DFT results

C₅H₆Br₂N₂O₂ (#62)
functional: r2SCAN+rVV10
conduction-band effective mass along a: 0.81 m₀
electron effective mass along the c axis: 46 m₀

Cl₅HgKMn (#15)
functional: r2SCAN+U+rVV10
electron effective mass me* at 16° from c: 0.55 m₀
electron effective mass along b: 0.86 m₀
electron eff. mass (16° off the (100) normal): 0.93 m₀